Crystal, Theory, Remark, Result
film of Y3Al on SiO2, r2SCAN with HSE06 band edges, a learned potential made the glass; doubtful, p-type SBH 5.744 eV
HfN (100)/1L-Bi2Se3 junction, r2SCAN+rVV10 with HSE06 band edges, "the sheet didn't stay whole; this method failed a lab check: a barrier's change between two contacts, against spectra", p-type SBH 1.823 eV
"film of largely disordered PtTi on HfSiO4, with 2 O/nm² at the interface", r2SCAN with HSE06 band edges, a learned potential made the glass; doubtful, p-type SBH 4.566 eV
"film of largely disordered Zn3Zr on HfO2, with 4.5 O/nm² at the interface", r2SCAN with HSE06 band edges, a learned potential made the glass; doubtful, p-type SBH 3.973 eV
film of crystalline Zr3TiN4 on Al2O3, r2SCAN with HSE06 band edges, a learned potential made the glass; doubtful, p-type SBH 5.264 eV
amorphous Hf0.8Ga0.2O1.9 on 4H-SiC, r2SCAN with hybrid band edges, a learned potential made the glass, "valence band offset (VBO, barrier for holes) 2.046 eV"
Sb (0001)/TlInSe2 (110) interface, r2SCAN+rVV10 with HSE06 band edges, this method failed a lab check: a barrier's change between two metals on one substrate, p-type SBH 0.46 eV
AlN0.27O1.09 gate dielectric on GaN, r2SCAN with hybrid band edges, a learned potential made the glass, "valence band offset (VBO, barrier for holes) 0.592 eV"
Ti0.6Tb0.4O1.8 gate dielectric on GaN, r2SCAN with hybrid band edges, a learned potential made the glass; 4f levels left out, "valence band offset (VBO, barrier for holes) 0.942 eV"
Lu3W on amorphous Al2O3, r2SCAN with HSE06 band edges, a learned potential made the glass; doubtful, p-type SBH 4.926 eV
film of Ti3Fe on Al2O3, r2SCAN with HSE06 band edges, a learned potential made the glass; doubtful, p-type SBH 4.614 eV
film of SnTa on HfO2, r2SCAN with HSE06 band edges, a learned potential made the glass; doubtful, p-type SBH 3.558 eV